Computed values

TlGeVCl6 (space group P312) | r2SCAN+rVV10 | maximum spin magnetic moment on a single atom: 1.871 μB
TlCrOsO6 (space group P312), neutral thallium self-interstitial (Tl_{i}), calculated in a cell of 27 atoms | GGA-PBEsol | largest displacement magnitude among host-lattice atoms: 0.341 Å